Simulation summary

Task: estimate the binary-encounter-Bethe (BEB) theory on Hartree-Fock orbitals with an ωB97M-V threshold result for gaseous SnBr4 (name: tin tetrabromide) (remark: not checked against measurements).
Answer: Maxwellian electron-impact ionization rate coefficient at Te = 2 eV 4.5e-16 m³/s, Maxwellian electron-impact ionization rate coefficient at Te = 3 eV 4.2e-15 m³/s, Maxwellian electron-impact ionization rate coefficient at Te = 5 eV 2.8e-14 m³/s and Maxwellian electron-impact ionization rate coefficient at Te = 10 eV 1.4e-13 m³/s

Q: What does binary-encounter-Bethe (BEB) theory on Hartree-Fock orbitals with an ωB97M-V threshold give for gaseous BMe (name: methylboron) (remark: not checked against measurements)?
A: The Maxwellian electron-impact ionization rate coefficient at Te = 2 eV is 3e-16 m³/s, the Maxwellian electron-impact ionization rate coefficient at Te = 3 eV is 1.8e-15 m³/s, the Maxwellian electron-impact ionization rate coefficient at Te = 5 eV is 9.4e-15 m³/s and the Maxwellian electron-impact ionization rate coefficient at Te = 10 eV is 4.2e-14 m³/s.

Q: What does binary-encounter-Bethe (BEB) theory on Hartree-Fock orbitals with an ωB97M-V threshold give for gaseous C2F3Br (name: bromotrifluoroethylene) (remark: not checked against measurements)?
A: The Maxwellian electron-impact ionization rate coefficient at Te = 2 eV is 1.6e-16 m³/s, the Maxwellian electron-impact ionization rate coefficient at Te = 3 eV is 1.3e-15 m³/s, the Maxwellian electron-impact ionization rate coefficient at Te = 5 eV is 9e-15 m³/s and the Maxwellian electron-impact ionization rate coefficient at Te = 10 eV is 5.1e-14 m³/s.

Q: What does binary-encounter-Bethe (BEB) theory on Hartree-Fock orbitals with an ωB97M-V threshold give for gaseous SiH(SH) (name: hydrido(sulfanyl)silicon) (remark: not checked against measurements)?
A: The Maxwellian electron-impact ionization rate coefficient at Te = 2 eV is 4.2e-16 m³/s, the Maxwellian electron-impact ionization rate coefficient at Te = 3 eV is 2.9e-15 m³/s, the Maxwellian electron-impact ionization rate coefficient at Te = 5 eV is 1.6e-14 m³/s and the Maxwellian electron-impact ionization rate coefficient at Te = 10 eV is 7.1e-14 m³/s.

Q: What does binary-encounter-Bethe (BEB) theory on Hartree-Fock orbitals with an ωB97M-V threshold give for gaseous BMe(NEt2) (name: (diethylamido)(methyl)boron) (remark: not checked against measurements)?
A: The Maxwellian electron-impact ionization rate coefficient at Te = 2 eV is 8.2e-16 m³/s, the Maxwellian electron-impact ionization rate coefficient at Te = 3 eV is 4.4e-15 m³/s, the Maxwellian electron-impact ionization rate coefficient at Te = 5 eV is 2.4e-14 m³/s and the Maxwellian electron-impact ionization rate coefficient at Te = 10 eV is 1.2e-13 m³/s.

Task: estimate the binary-encounter-Bethe (BEB) theory on Hartree-Fock orbitals with an ωB97M-V threshold result for gaseous LaI2 (name: lanthanum diiodide) (remark: not checked against measurements; Hartree-Fock's electronic state may differ from DFT's).
Answer: Maxwellian electron-impact ionization rate coefficient at Te = 2 eV 2.7e-15 m³/s, Maxwellian electron-impact ionization rate coefficient at Te = 3 eV 1.3e-14 m³/s, Maxwellian electron-impact ionization rate coefficient at Te = 5 eV 5.2e-14 m³/s and Maxwellian electron-impact ionization rate coefficient at Te = 10 eV 1.8e-13 m³/s

Q: What does binary-encounter-Bethe (BEB) theory on Hartree-Fock orbitals with an ωB97M-V threshold give for gaseous CFCl2I (name: dichlorofluoroiodomethane) (remark: not checked against measurements)?
A: The Maxwellian electron-impact ionization rate coefficient at Te = 2 eV is 3.4e-16 m³/s, the Maxwellian electron-impact ionization rate coefficient at Te = 3 eV is 2.8e-15 m³/s, the Maxwellian electron-impact ionization rate coefficient at Te = 5 eV is 1.8e-14 m³/s and the Maxwellian electron-impact ionization rate coefficient at Te = 10 eV is 9.2e-14 m³/s.

Q: What does binary-encounter-Bethe (BEB) theory on Hartree-Fock orbitals with an ωB97M-V threshold give for gaseous TiEt (name: ethyltitanium) (remark: not checked against measurements; Hartree-Fock's electronic state may differ from DFT's)?
A: The Maxwellian electron-impact ionization rate coefficient at Te = 2 eV is 1.7e-15 m³/s, the Maxwellian electron-impact ionization rate coefficient at Te = 3 eV is 7.1e-15 m³/s, the Maxwellian electron-impact ionization rate coefficient at Te = 5 eV is 2.8e-14 m³/s and the Maxwellian electron-impact ionization rate coefficient at Te = 10 eV is 1e-13 m³/s.

Q: What does binary-encounter-Bethe (BEB) theory on Hartree-Fock orbitals with an ωB97M-V threshold give for gaseous Rh(O2CH)2 (name: bis(formato)rhodium) (remark: not checked against measurements; Hartree-Fock's electronic state may differ from DFT's)?
A: The Maxwellian electron-impact ionization rate coefficient at Te = 2 eV is 1.2e-16 m³/s, the Maxwellian electron-impact ionization rate coefficient at Te = 3 eV is 1.3e-15 m³/s, the Maxwellian electron-impact ionization rate coefficient at Te = 5 eV is 1e-14 m³/s and the Maxwellian electron-impact ionization rate coefficient at Te = 10 eV is 6.7e-14 m³/s.

Task: estimate the binary-encounter-Bethe (BEB) theory on Hartree-Fock orbitals with an ωB97M-V threshold result for gaseous Ru(chd)(CO)2 (name: dicarbonyl(1,3-cyclohexadiene)ruthenium) (remark: not checked against measurements; Hartree-Fock's electronic state may differ from DFT's).
Answer: Maxwellian electron-impact ionization rate coefficient at Te = 2 eV 8.2e-16 m³/s, Maxwellian electron-impact ionization rate coefficient at Te = 3 eV 5.4e-15 m³/s, Maxwellian electron-impact ionization rate coefficient at Te = 5 eV 3.2e-14 m³/s and Maxwellian electron-impact ionization rate coefficient at Te = 10 eV 1.6e-13 m³/s

Task: estimate the binary-encounter-Bethe (BEB) theory on Hartree-Fock orbitals with an ωB97M-V threshold result for gaseous Ru(cod)(CO)2 (name: dicarbonyl(1,5-cyclooctadiene)ruthenium) (remark: not checked against measurements; Hartree-Fock's electronic state may differ from DFT's).
Answer: Maxwellian electron-impact ionization rate coefficient at Te = 2 eV 1.1e-15 m³/s, Maxwellian electron-impact ionization rate coefficient at Te = 3 eV 7.2e-15 m³/s, Maxwellian electron-impact ionization rate coefficient at Te = 5 eV 4e-14 m³/s and Maxwellian electron-impact ionization rate coefficient at Te = 10 eV 2e-13 m³/s

Q: What does binary-encounter-Bethe (BEB) theory on Hartree-Fock orbitals with an ωB97M-V threshold give for gaseous AsH2(OSiMe3) (name: (trimethylsiloxy)arsine) (remark: not checked against measurements)?
A: The Maxwellian electron-impact ionization rate coefficient at Te = 2 eV is 3.3e-16 m³/s, the Maxwellian electron-impact ionization rate coefficient at Te = 3 eV is 2.9e-15 m³/s, the Maxwellian electron-impact ionization rate coefficient at Te = 5 eV is 2.1e-14 m³/s and the Maxwellian electron-impact ionization rate coefficient at Te = 10 eV is 1.1e-13 m³/s.

Task: estimate the binary-encounter-Bethe (BEB) theory on Hartree-Fock orbitals with an ωB97M-V threshold result for gaseous TaCl4I (name: tetrachloroiodotantalum) (remark: not checked against measurements; Hartree-Fock's electronic state may differ from DFT's).
Answer: Maxwellian electron-impact ionization rate coefficient at Te = 2 eV 4.2e-16 m³/s, Maxwellian electron-impact ionization rate coefficient at Te = 3 eV 3.8e-15 m³/s, Maxwellian electron-impact ionization rate coefficient at Te = 5 eV 2.7e-14 m³/s and Maxwellian electron-impact ionization rate coefficient at Te = 10 eV 1.4e-13 m³/s

Q: What does binary-encounter-Bethe (BEB) theory on Hartree-Fock orbitals with an ωB97M-V threshold give for gaseous BOF2 (name: difluorooxoboron) (remark: not checked against measurements)?
A: The Maxwellian electron-impact ionization rate coefficient at Te = 2 eV is 5.5e-18 m³/s, the Maxwellian electron-impact ionization rate coefficient at Te = 3 eV is 1.1e-16 m³/s, the Maxwellian electron-impact ionization rate coefficient at Te = 5 eV is 1.5e-15 m³/s and the Maxwellian electron-impact ionization rate coefficient at Te = 10 eV is 1.5e-14 m³/s.

Task: estimate the binary-encounter-Bethe (BEB) theory on Hartree-Fock orbitals with an ωB97M-V threshold result for gaseous Y(OH) (name: hydroxoyttrium) (remark: not checked against measurements; Hartree-Fock's electronic state may differ from DFT's).
Answer: Maxwellian electron-impact ionization rate coefficient at Te = 2 eV 3.2e-15 m³/s, Maxwellian electron-impact ionization rate coefficient at Te = 3 eV 1.2e-14 m³/s, Maxwellian electron-impact ionization rate coefficient at Te = 5 eV 3.7e-14 m³/s and Maxwellian electron-impact ionization rate coefficient at Te = 10 eV 1e-13 m³/s

Q: What does binary-encounter-Bethe (BEB) theory on Hartree-Fock orbitals with an ωB97M-V threshold give for gaseous SnCl2Br2 (name: dibromodichlorotin) (remark: not checked against measurements)?
A: The Maxwellian electron-impact ionization rate coefficient at Te = 2 eV is 2.6e-16 m³/s, the Maxwellian electron-impact ionization rate coefficient at Te = 3 eV is 2.8e-15 m³/s, the Maxwellian electron-impact ionization rate coefficient at Te = 5 eV is 2.1e-14 m³/s and the Maxwellian electron-impact ionization rate coefficient at Te = 10 eV is 1.2e-13 m³/s.

Q: What does binary-encounter-Bethe (BEB) theory on Hartree-Fock orbitals with an ωB97M-V threshold give for gaseous PtOCl2 (name: dichlorooxoplatinum) (remark: not checked against measurements; its ionization threshold is unsure; Hartree-Fock's electronic state may differ from DFT's; a ground state's spin is unsure)?
A: The Maxwellian electron-impact ionization rate coefficient at Te = 2 eV is 1.4e-16 m³/s, the Maxwellian electron-impact ionization rate coefficient at Te = 3 eV is 1.5e-15 m³/s, the Maxwellian electron-impact ionization rate coefficient at Te = 5 eV is 1.2e-14 m³/s and the Maxwellian electron-impact ionization rate coefficient at Te = 10 eV is 7.1e-14 m³/s.

Q: What does binary-encounter-Bethe (BEB) theory on Hartree-Fock orbitals with an ωB97M-V threshold give for gaseous BMe(OtBu) (name: (tert-butoxo)(methyl)boron) (remark: not checked against measurements)?
A: The Maxwellian electron-impact ionization rate coefficient at Te = 2 eV is 6.2e-16 m³/s, the Maxwellian electron-impact ionization rate coefficient at Te = 3 eV is 3.5e-15 m³/s, the Maxwellian electron-impact ionization rate coefficient at Te = 5 eV is 2e-14 m³/s and the Maxwellian electron-impact ionization rate coefficient at Te = 10 eV is 1.1e-13 m³/s.

Task: estimate the binary-encounter-Bethe (BEB) theory on Hartree-Fock orbitals with an ωB97M-V threshold result for gaseous NbH (name: niobium monohydride) (remark: not checked against measurements; Hartree-Fock's electronic state may differ from DFT's).
Answer: Maxwellian electron-impact ionization rate coefficient at Te = 2 eV 1.1e-15 m³/s, Maxwellian electron-impact ionization rate coefficient at Te = 3 eV 5.3e-15 m³/s, Maxwellian electron-impact ionization rate coefficient at Te = 5 eV 2.2e-14 m³/s and Maxwellian electron-impact ionization rate coefficient at Te = 10 eV 7.6e-14 m³/s

Q: What does binary-encounter-Bethe (BEB) theory on Hartree-Fock orbitals with an ωB97M-V threshold give for gaseous B(NMe2)2 (name: bis(dimethylamido)boron) (remark: not checked against measurements)?
A: The Maxwellian electron-impact ionization rate coefficient at Te = 2 eV is 9.3e-16 m³/s, the Maxwellian electron-impact ionization rate coefficient at Te = 3 eV is 4.8e-15 m³/s, the Maxwellian electron-impact ionization rate coefficient at Te = 5 eV is 2.5e-14 m³/s and the Maxwellian electron-impact ionization rate coefficient at Te = 10 eV is 1.2e-13 m³/s.

Task: estimate the binary-encounter-Bethe (BEB) theory on Hartree-Fock orbitals with an ωB97M-V threshold result for gaseous AlMe(OtBu) (name: (tert-butoxo)(methyl)aluminium) (remark: not checked against measurements).
Answer: Maxwellian electron-impact ionization rate coefficient at Te = 2 eV 8.3e-16 m³/s, Maxwellian electron-impact ionization rate coefficient at Te = 3 eV 4.7e-15 m³/s, Maxwellian electron-impact ionization rate coefficient at Te = 5 eV 2.5e-14 m³/s and Maxwellian electron-impact ionization rate coefficient at Te = 10 eV 1.3e-13 m³/s

Q: What does binary-encounter-Bethe (BEB) theory on Hartree-Fock orbitals with an ωB97M-V threshold give for gaseous Al(NCO)3 (name: tris(isocyanato)aluminium) (remark: not checked against measurements)?
A: The Maxwellian electron-impact ionization rate coefficient at Te = 2 eV is 1.2e-16 m³/s, the Maxwellian electron-impact ionization rate coefficient at Te = 3 eV is 1.3e-15 m³/s, the Maxwellian electron-impact ionization rate coefficient at Te = 5 eV is 1.1e-14 m³/s and the Maxwellian electron-impact ionization rate coefficient at Te = 10 eV is 7.1e-14 m³/s.

Task: estimate the binary-encounter-Bethe (BEB) theory on Hartree-Fock orbitals with an ωB97M-V threshold result for gaseous Ag(CNMe) (name: (methyl isocyanide)silver) (remark: not checked against measurements; Hartree-Fock's electronic state may differ from DFT's).
Answer: Maxwellian electron-impact ionization rate coefficient at Te = 2 eV 2.7e-15 m³/s, Maxwellian electron-impact ionization rate coefficient at Te = 3 eV 9.2e-15 m³/s, Maxwellian electron-impact ionization rate coefficient at Te = 5 eV 3e-14 m³/s and Maxwellian electron-impact ionization rate coefficient at Te = 10 eV 1e-13 m³/s

Q: What does binary-encounter-Bethe (BEB) theory on Hartree-Fock orbitals with an ωB97M-V threshold give for gaseous Sn(vinyl) (name: vinyltin) (remark: not checked against measurements)?
A: The Maxwellian electron-impact ionization rate coefficient at Te = 2 eV is 1.4e-15 m³/s, the Maxwellian electron-impact ionization rate coefficient at Te = 3 eV is 6.6e-15 m³/s, the Maxwellian electron-impact ionization rate coefficient at Te = 5 eV is 2.7e-14 m³/s and the Maxwellian electron-impact ionization rate coefficient at Te = 10 eV is 9.8e-14 m³/s.

Q: What does binary-encounter-Bethe (BEB) theory on Hartree-Fock orbitals with an ωB97M-V threshold give for gaseous PtMe(cod) (name: (1,5-cyclooctadiene)(methyl)platinum) (remark: not checked against measurements; Hartree-Fock's electronic state may differ from DFT's)?
A: The Maxwellian electron-impact ionization rate coefficient at Te = 2 eV is 1.4e-15 m³/s, the Maxwellian electron-impact ionization rate coefficient at Te = 3 eV is 7.8e-15 m³/s, the Maxwellian electron-impact ionization rate coefficient at Te = 5 eV is 4.2e-14 m³/s and the Maxwellian electron-impact ionization rate coefficient at Te = 10 eV is 2e-13 m³/s.

Task: estimate the binary-encounter-Bethe (BEB) theory on Hartree-Fock orbitals with an ωB97M-V threshold result for gaseous WF6(PMe3) (name: hexafluoro(trimethylphosphine)tungsten) (remark: not checked against measurements; Hartree-Fock's electronic state may differ from DFT's).
Answer: Maxwellian electron-impact ionization rate coefficient at Te = 2 eV 1.2e-16 m³/s, Maxwellian electron-impact ionization rate coefficient at Te = 3 eV 1.3e-15 m³/s, Maxwellian electron-impact ionization rate coefficient at Te = 5 eV 1.2e-14 m³/s and Maxwellian electron-impact ionization rate coefficient at Te = 10 eV 8.8e-14 m³/s

Q: What does binary-encounter-Bethe (BEB) theory on Hartree-Fock orbitals with an ωB97M-V threshold give for gaseous SnH2(thf) (name: dihydrido(tetrahydrofuran)tin) (remark: not checked against measurements)?
A: The Maxwellian electron-impact ionization rate coefficient at Te = 2 eV is 1.1e-15 m³/s, the Maxwellian electron-impact ionization rate coefficient at Te = 3 eV is 6.2e-15 m³/s, the Maxwellian electron-impact ionization rate coefficient at Te = 5 eV is 3e-14 m³/s and the Maxwellian electron-impact ionization rate coefficient at Te = 10 eV is 1.3e-13 m³/s.

Q: What does binary-encounter-Bethe (BEB) theory on Hartree-Fock orbitals with an ωB97M-V threshold give for gaseous Ti(OMe)4 (name: tetramethoxotitanium) (remark: not checked against measurements; Hartree-Fock's electronic state may differ from DFT's)?
A: The Maxwellian electron-impact ionization rate coefficient at Te = 2 eV is 3.2e-16 m³/s, the Maxwellian electron-impact ionization rate coefficient at Te = 3 eV is 2.8e-15 m³/s, the Maxwellian electron-impact ionization rate coefficient at Te = 5 eV is 2e-14 m³/s and the Maxwellian electron-impact ionization rate coefficient at Te = 10 eV is 1.2e-13 m³/s.

Task: estimate the binary-encounter-Bethe (BEB) theory on Hartree-Fock orbitals with an ωB97M-V threshold result for gaseous SiMe2(NHSiMe3) (name: dimethyl(trimethylsilylamido)silicon) (remark: not checked against measurements).
Answer: Maxwellian electron-impact ionization rate coefficient at Te = 2 eV 1.1e-15 m³/s, Maxwellian electron-impact ionization rate coefficient at Te = 3 eV 5.9e-15 m³/s, Maxwellian electron-impact ionization rate coefficient at Te = 5 eV 3.3e-14 m³/s and Maxwellian electron-impact ionization rate coefficient at Te = 10 eV 1.6e-13 m³/s

Q: What does binary-encounter-Bethe (BEB) theory on Hartree-Fock orbitals with an ωB97M-V threshold give for gaseous AlCl2(NHtBu) (name: (tert-butylamido)dichloroaluminium) (remark: not checked against measurements)?
A: The Maxwellian electron-impact ionization rate coefficient at Te = 2 eV is 3.4e-16 m³/s, the Maxwellian electron-impact ionization rate coefficient at Te = 3 eV is 3.2e-15 m³/s, the Maxwellian electron-impact ionization rate coefficient at Te = 5 eV is 2.4e-14 m³/s and the Maxwellian electron-impact ionization rate coefficient at Te = 10 eV is 1.4e-13 m³/s.

Q: What does binary-encounter-Bethe (BEB) theory on Hartree-Fock orbitals with an ωB97M-V threshold give for gaseous TaMeCl2 (name: dichloro(methyl)tantalum) (remark: not checked against measurements; Hartree-Fock's electronic state may differ from DFT's; a ground state's spin is unsure)?
A: The Maxwellian electron-impact ionization rate coefficient at Te = 2 eV is 4.8e-16 m³/s, the Maxwellian electron-impact ionization rate coefficient at Te = 3 eV is 3.4e-15 m³/s, the Maxwellian electron-impact ionization rate coefficient at Te = 5 eV is 2e-14 m³/s and the Maxwellian electron-impact ionization rate coefficient at Te = 10 eV is 1e-13 m³/s.

Task: estimate the binary-encounter-Bethe (BEB) theory on Hartree-Fock orbitals with an ωB97M-V threshold result for gaseous SiCpH2 (name: (cyclopentadienyl)dihydridosilicon) (remark: not checked against measurements).
Answer: Maxwellian electron-impact ionization rate coefficient at Te = 2 eV 7.7e-16 m³/s, Maxwellian electron-impact ionization rate coefficient at Te = 3 eV 4.6e-15 m³/s, Maxwellian electron-impact ionization rate coefficient at Te = 5 eV 2.5e-14 m³/s and Maxwellian electron-impact ionization rate coefficient at Te = 10 eV 1.1e-13 m³/s